[HISS+SOC] CsBr₃(010) surface (Pnma, orthorhombic), 9.8 Å film: VBM depth below vacuum = 7.1 eV
[vdW-DF3-opt2] Ti₂PtNi₂ (P4/mbm, tetragonal): DOS near E_F (about ±0.2 eV) = 0.618 states/eV per atom
[GGA-PBEsol] NbMoAl₆(010) surface (C2/m, monoclinic), 7.7 Å film: DOS near E_F (about ±0.2 eV) = 0.492 states/eV per atom, maximum atom-resolved spin moment = 0.000 μB
[HSE] BaInSb (Pnma, orthorhombic), Si replacing Sb, 1 in 8 (remark: doubtful: it includes the strain energy of another functional's geometry): substitution energy E_sub = 1.5 eV